Computed values

ThNbC₂ in R3̄m, no. 166, (101̄4) slab by r²SCAN => surface energy γ 1.1 J/m²
Sb₃Te in Cmcm, no. 63, (112) slab by r2SCAN+rVV10 => surface energy γ 0.3 J/m²
TaNi₇P₂ in I4/mmm, no. 139, (103) slab, NM calculation by r²SCAN => surface energy γ 1.8 J/m²
rock-salt CrN in Fm-3m, (210) surface by r²SCAN => surface energy γ 2.5 J/m²